DFT results

PBE0-D3(BJ) on r2SCAN+rVV10 geometries predicts that the reaction Si-Si + HBr → Si-Br + H-Si of one molecule with one Si-Si bond in a-Si:H supercell of composition H<sub>12</sub>Si<sub>108</sub> (hydrogen atomic fraction 10%) (representative site, bond length 2.35 Å, first shell of attacked Si: 4 Si, first shell of leaving Si: 4 Si at 98°, 100°, 102° to the bond) (remark: the same calculation in r2SCAN+rVV10 missed its lab check on reaction energies; a learned potential made the glass; some cells of the glass have a lower form; the molecule splits at another bond first) has an energy change on reaction, starting from the free gas and the gas-free glass (negative when favoured) of 1.56 eV.
optB88-vdW//rev-vdW-DF2 gives dissociation of adsorbed HCO into CO* and H* on Al-terminated Ni<sub>2</sub>Al<sub>3</sub>(10-11) (remark: not checked against measurements) a reaction energy at infinite separation of the adsorbed species of 1.00 eV.
rev-vdW-DF2 predicts that the step in which adsorbed AlH(CH<sub>3</sub>)<sub>2</sub> and adsorbed NiCl<sub>2</sub> react to give adsorbed AlH(CH<sub>3</sub>)<sub>2</sub>Cl and adsorbed NiCl on Al-terminated NiAl(100) (remark: this method puts whole depositions too far uphill; a bond is so stretched that an adsorbate may be little more than its pieces) has a reaction energy at infinite separation of the adsorbed species of 0.01 eV.
optB88-vdW//rev-vdW-DF2 predicts that the reaction Hdmap* → dmap* + H* on Al/Cu-terminated θ-CuAl2(101) (Hdmap: 1-dimethylamino-2-propanol, dmap: 1-dimethylamino-2-propoxide) (remark: not checked against measurements) has a reaction energy at infinite separation of the adsorbed species of -1.04 eV.
optB88-vdW//rev-vdW-DF2 predicts that cyclo[C(CH<sub>3</sub>)(SiH<sub>2</sub>)CHCHCHCH](ads) → cyclo[C(CH<sub>3</sub>)(SiH)CHCHCHCH](ads) + H(ads) on Si-terminated HfSi(210) (axis convention b < c < a) (remark: not checked against measurements) has a reaction energy at infinite separation of the adsorbed species of -0.01 eV.
rev-vdW-DF2 predicts that the reaction SiCH3* → CH3* + Si* on Si-terminated NiSi2(111) precovered with 5.2 CH3 per nm² (simulation cell of 1.15 nm² in the surface plane) (remark: not checked against measurements) has a reaction energy at infinite separation of the adsorbed species of -0.20 eV.
RPBE//rev-vdW-DF2 gives CH<sub>3</sub>CH<sub>2</sub>I* → C<sub>2</sub>H<sub>5</sub>* + I* on ethylbenzene-precovered Ru(0001) (1.3 molecules/nm²) (1.59 nm² cell, PhEt: ethylbenzene) (remark: not checked against measurements) a reaction energy at infinite separation of the adsorbed species of -1.24 eV.
r2SCAN+rVV10 predicts that the reaction H2(g) + Cl* → H* + HCl(g) (exchange with a surface group; the molecule's H atom bonds to the surface group's Cl atom, and the rest of the molecule stays on the surface) at a surface Al atom on otherwise clean AlSb(110) (a neighbouring Sb bears H, 1.61 nm² cell) (remark: not checked against measurements) has an energy change on going from the separated reactants to the separated products of 1.58 eV.
rev-vdW-DF2//r2SCAN+rVV10 gives the etch step F2(g) → 2 F (each on 2 Zr), with the surface's Zr-O and O-O formed, and Zr-O parted (F2 breaking its F-F bond) on bare monoclinic ZrO2(001) (1.07 nm² cell) (remark: not checked against measurements; other bonds change too; the surface is metastable, as it has a lower form) a reaction energy from the separated reactants to the product of -5.72 eV.
ωB97M-V//r2SCAN+rVV10 gives the reaction CH3* + H* → CH2* + H2(g) (elimination from an adsorbed fragment; the group's H leaves with the other site's H) at two neighbouring top atoms (In-CH3 and In-H) on otherwise H-covered InN(0001) (H on three top atoms in four, 1.30 nm² cell) (remark: not checked against measurements) a ΔE<sub>rxn</sub> (separated products) of 1.76 eV, a ΔE<sub>rxn</sub> (separated products, best site found) of 1.69 eV, a pre-desorption reaction energy (to adsorbed products) of 1.59 eV and a product desorption energy of 0.17 eV.
rev-vdW-DF2 gives the decomposition of SiH<sub>2</sub>OH* into SiHOH* and H* over the Mo/Si-terminated (110) facet of MoSi<sub>2</sub> in its tetragonal phase (remark: not checked against measurements) a reaction energy at infinite separation of the adsorbed species of -0.15 eV.
r2SCAN+rVV10//rev-vdW-DF2 predicts that conversion of the ring species cyclo[CCH<sub>2</sub>CH<sub>2</sub>CHCCH<sub>2</sub>CHCH]* to cyclo[CCH<sub>2</sub>CHCHCCH<sub>2</sub>CHCH]* with release of H* onto Rh(100) (remark: not checked against measurements) has a reaction energy at infinite separation of the adsorbed species of -0.26 eV.
HSE06-D3(BJ)//r2SCAN+rVV10 with a ωB97M-V cluster correction gives the reaction O-H* + O-Ta(NMe2)4* → (O)2Ta(NMe2)3* + HNMe2 (later ligand exchange; following O-H* + Ta(NMe2)5 → O-Ta(NMe2)4* + HNMe2; the grafted Ta is bonded to one O of the surface) on Si(100)-2×1 surface with one OH and one H per dimer and all OH groups aligned on one side of the row (periodic cell with a 1.18 nm² cross section) (remark: not checked against measurements; may be largely strain) a reaction energy to the separated products of -0.12 eV, an energy of reaction to the adsorbed products, without desorption of -0.59 eV and a gaseous product desorption energy of 0.47 eV.
r2SCAN+rVV10//rev-vdW-DF2 predicts that the reaction Cu(P(CH3)3)(Cp)* → Cu(P(CH3)3)* + (Cp)* on Cu(111) (remark: this method puts whole depositions too far uphill) has a reaction energy at infinite separation of the adsorbed species of -0.29 eV.
r2SCAN+rVV10//rev-vdW-DF2 gives AlCl<sub>2</sub>* → AlCl* + Cl* on Al/Cu-terminated η2-CuAl(001) (axes b < c < a) (remark: this method puts whole depositions too far uphill) a reaction energy at infinite separation of the adsorbed species of 0.17 eV.
r2SCAN on r2SCAN+rVV10 geometries predicts that the reaction Si-N + H2 → Si-H + H-N of one molecule with one Si-N bond in amorphous Si<sub>4</sub>O<sub>5</sub>N<sub>2</sub> network (one site selected as typical, initial bond length 1.73 Å, attacked Si linked to 2 O and 2 N, leaving-group N to 3 Si at 131° and 131° to the bond being broken) (remark: the same calculation in r2SCAN+rVV10 missed its lab check on reaction energies; a learned potential made the glass; the attacked bond doesn't fully break) has an energy change on reaction, starting from the free gas and the gas-free glass (negative when favoured) of 1.60 eV.
HSE06-D3(BJ)//r2SCAN+rVV10 with a ωB97M-V cluster correction predicts that the etch step (*Si)GeCl3 → *SiCl + GeCl2(g) (GeCl2 leaving; once the site has reacted with 2 HCl) on Si<sub>0.5</sub>Ge<sub>0.5</sub>(100)(2×1) with two Cl per dimer (one on each atom) (cleaving the 2.15 and 2.43 Å bonds of the Ge initially bound to Cl (2.15, 2.15, 2.15 Å) and Si (2.43 Å), 1.22 nm² slab cell) (remark: r2SCAN+rVV10 missed its lab check on desorption; includes the strain of a crowded layer; may include the relief of strain in an etched pit; one random arrangement of the alloy) has a ΔE<sub>rxn</sub> (to separated products) of 0.15 eV and a desorption energy of the gas-phase product of 0.46 eV.
rev-vdW-DF2 predicts that dissociation of adsorbed SiH<sub>3</sub>Cl into adsorbed SiH<sub>3</sub> and adsorbed Cl on Ni-terminated δ-Ni<sub>2</sub>Si(100), axes ordered b < a < c, at a CO precoverage of 5.7 nm⁻² (simulation cell of 1.05 nm² in the surface plane) (remark: not checked against measurements; the layer rearranges into a higher form than its reference, and a lower one may exist; it may split as it lands) has a reaction energy at infinite separation of the adsorbed species of 0.04 eV.
r2SCAN+rVV10//rev-vdW-DF2 gives the step in which adsorbed CHCHCC(O)CH2CH2CC and adsorbed O react to give adsorbed CCHCC(O)CH2CH2CC and adsorbed OH on Ir(100) (remark: not checked against measurements) a reaction energy at infinite separation of the adsorbed species of 0.42 eV.
r2SCAN+rVV10//rev-vdW-DF2 predicts that the reaction AlH(CH3)2* → Al(CH3)2* + H* on Al-terminated RuAl(100) precovered with 1.9 tmm per nm² (1.07 nm² cell, tmm: trimethylenemethane) (remark: this method puts whole depositions too far uphill) has a reaction energy at infinite separation of the adsorbed species of 0.92 eV.
rev-vdW-DF2//r2SCAN+rVV10 gives the reaction Ga(C2H5)2* → GaH(C2H5)* + C2H4(g) (β-hydride elimination; the group's β H atom goes to the Ga atom that bore the alkyl) at the two atoms of one dimer (Ge-Ga(C2H5)2 and Ge-H) on otherwise H-covered Ge(001)-2×1 (2.56 nm² cell) (remark: not checked against measurements) a ΔE<sub>rxn</sub> (separated products) of 1.36 eV, a pre-desorption reaction energy (to adsorbed products) of 0.85 eV and a product desorption energy of 0.51 eV.
RPBE//rev-vdW-DF2 gives SiCl<sub>2</sub>OCH(CH<sub>3</sub>)<sub>2</sub>(ads) → SiClOCH(CH<sub>3</sub>)<sub>2</sub>(ads) + Cl(ads) on C54-TiSi<sub>2</sub>(131) (Si/Ti termination, a < b < c) (remark: not checked against measurements) a reaction energy at infinite separation of the adsorbed species of -0.96 eV.
HSE06-D3(BJ)//r2SCAN+rVV10 gives the reaction B2H6(g) → BH3* + BH3(g) (dissociative adsorption; one BH3 stays on the B atom) at the two atoms of one dimer (bare Ge and bare B) on H/Ge(001)-(2×1), H-covered everywhere but the reaction site (2.56 nm² slab cell) (remark: not checked against measurements) an energy change on going from the separated reactants to the separated products of 0.03 eV.
optB88-vdW//rev-vdW-DF2 predicts that the reaction MoH2(NH3)Cp2* → MoH(NH3)Cp2* + H* on Mo/N-terminated β-Mo2N(001) (remark: this method puts whole depositions too far uphill; an adsorbate's ring lies on the surface, and has nearly left its metal) has a reaction energy at infinite separation of the adsorbed species of 0.17 eV.
r2SCAN+rVV10//rev-vdW-DF2 gives the dissociation step *CHCCHCHCHC → *CCHCHCHC + *CH on the (111) facet of Pt (remark: not checked against measurements) a reaction energy at infinite separation of the adsorbed species of -0.69 eV.
rev-vdW-DF2 predicts that the surface reaction CH<sub>3</sub>CH(CH<sub>3</sub>)O_ads → CH<sub>3</sub>C(CH<sub>3</sub>)O_ads + H_ads on single-crystal Co(0001) (remark: not checked against measurements) has a reaction energy at infinite separation of the adsorbed species of 0.31 eV.
r2SCAN on r2SCAN+rVV10 geometries predicts that the reaction Si-O + CH3OH → Si-OCH3 + H-O of one molecule with one Si-O bond in amorphous Si<sub>2</sub>N<sub>2</sub>O network (single site chosen for a low-energy TS and product: bond length 1.63 Å, Si under attack bound to 3 O and 1 N, departing O bound to 2 Si with a bond angle of 120°) (remark: the same calculation in r2SCAN+rVV10 missed its lab check on reaction energies; a learned potential made the glass; the attacked bond doesn't fully break) has an energy change on reaction, starting from the free gas and the gas-free glass (negative when favoured) of -0.18 eV.
r2SCAN on r2SCAN+rVV10 geometries gives the reaction Se-Se + H2 → Se-H + H-Se of one molecule with one Se-Se bond in amorphous As2Se3 (mean over 3 typical bonds) (remark: the same calculation in r2SCAN+rVV10 missed its lab check on reaction energies; a learned potential made the glass; many such bonds gave no path) an energy change on reaction, starting from the free gas and the gas-free glass (negative when favoured) of 0.22 eV.
rev-vdW-DF2 gives the reaction Rh(CH2CHCH2)* → Rh* + CH2CHCH2* on Al/Rh-terminated RhAl(110) precovered with 3.0 Cl per nm² (simulation cell of 1.01 nm² in the surface plane) (remark: this method puts whole depositions too far uphill; the layer rearranges into a higher form than its reference, and a lower one may exist) a reaction energy at infinite separation of the adsorbed species of 0.17 eV.
rev-vdW-DF2 predicts that dissociation of adsorbed SiH<sub>2</sub>SiH<sub>2</sub> into 2 adsorbed SiH<sub>2</sub> on the Si/Ti-terminated Ti<sub>5</sub>Si<sub>3</sub>(0001) surface (remark: not checked against measurements; the program warned about an electronic state) has a reaction energy at infinite separation of the adsorbed species of -0.59 eV.
RPBE//rev-vdW-DF2 gives the surface reaction ZrBr<sub>4</sub>* + AlH<sub>3</sub>* → AlH<sub>3</sub>Br* + ZrBr<sub>3</sub>* on Al-terminated D0_23-ZrAl<sub>3</sub>(110) (remark: this method puts whole depositions too far uphill) a reaction energy at infinite separation of the adsorbed species of 0.56 eV.
rev-vdW-DF2//r2SCAN+rVV10 predicts that the reaction O-H* + O-La(C5H5)2* → (O)2La(C5H5)* + CpH (later ligand exchange; following O-H* + LaCp3 → O-La(C5H5)2* + CpH; the grafted La is bonded to one O and two OH of the surface) on hydroxylated hexagonal La2O3(0001), with 10.0 OH per nm² (1.20 nm² cell) (remark: not checked against measurements) has a ΔE<sub>rxn</sub> (separated products) of 1.49 eV, a ΔE<sub>rxn</sub> (separated products, best site found) of 1.39 eV, a pre-desorption reaction energy (to adsorbed products) of 0.89 eV and a product desorption energy of 0.61 eV.